TlMn(PO$_4$)$_2$ in R-3 by r²SCAN+U => volume 12 Å³ per atom
NiAl$_2$O$_4$ in Cm by r²SCAN+U => volume 9 Å³ per atom
Cs2OsI2Cl4 in I4/mmm by r²SCAN+rVV10 => volume 33 Å³ per atom
Sr$_6$Sb$_2$AsS in P2$_1$/c by r²SCAN+rVV10 => volume 36 Å³ per atom
KMn$_2$VCl$_8$ in C2/m by r²SCAN+U+rVV10 => volume 25 Å³ per atom
La2In3Si in Pmm2 by r2SCAN meta-GGA => volume 28 Å³ per atom
AgAuSn6 in R-3 by r2SCAN meta-GGA => volume 25 Å³ per atom
LiSrTeI in R-3m by r²SCAN+rVV10 => volume 35 Å³ per atom